Task: estimate the transition-state theory on r2SCAN+rVV10 result for the reaction HfCp(NMe2)3 → C11H22HfN3* + H* (by C-H scission; HfCp(NMe2)3 = (cyclopentadienyl)tris(dimethylamido)hafnium) at a full inhibitor layer of butanoic acid (bound by nPrCOOH → C4H7O* + O* + ½ H2; 4.0 per nm²) on clean W(110) surface (10 Pa gas pressure, 1.48 nm² cell) (remark: not checked against measurements; a product has no bond to the surface, and might desorb; with estimated vibrations).
Answer: log10 of the reverse rate constant in s⁻¹ at 250 °C 9.1